Calculated properties

When a (100)-oriented surface of tetragonal KZnBi (space group No. 129) (7.1-Å-thick slab) is calculated with rSCAN, the work function is 3.04 eV. We ran optB86b-vdW on a thin film exposing the (001) face of AgCu (thickness ≈ 9 Å, In substituted for the outermost Ag) and found that its work function is 4.36 eV. We ran WC on a (110)-oriented surface of CsCl-type MgPd (space group No. 221) (11.3-Å-thick slab) and found that its work function is 4.17 eV. We ran PBEsol on a (11-20)-oriented surface of rhombohedral RuNi (space group No. 166) (7.8-Å-thick slab) and found that its work function is 4.65 eV. When a (101)-oriented surface of tetragonal CaCo2As2 (space group No. 139) (11.2-Å-thick slab) is calculated with LDA (remark: doubtful), the work function is 4.80 eV. When a two-dimensional (2D) nanosheet of monoclinic Zr2S2SeTe (space group No. 6) (2-layer) is calculated with WC (remark: doubtful), the work function is 4.98 eV. When the (100) surface of CoNi2Si6 (space group Immm) (5.7 Å film) is calculated with LDA, the work function is 5.08 eV. When the (100) surface of AgCuIn4 (space group I422) (6.8 Å film) is calculated with PBE+D3(BJ), the work function is 4.06 eV. When the (010) surface of FeB-type YNi (space group Pnma) (6.1 Å film) is calculated with PBEsol, the work function is 3.55 eV. When a (100)-oriented surface of monoclinic ZrTiGe2Si2 (space group No. 5) (8.7-Å-thick slab) is calculated with PBEsol, the work function is 4.07 eV. We ran PBE on a (100)-oriented surface of orthorhombic Ti2Ni2GeSi (space group No. 31) (7.4-Å-thick slab) and found that its work function is 4.42 eV. When a sheet of CrNbSe4 (space group P2/m) (1 layer) is calculated with PBE, the work function is 5.23 eV.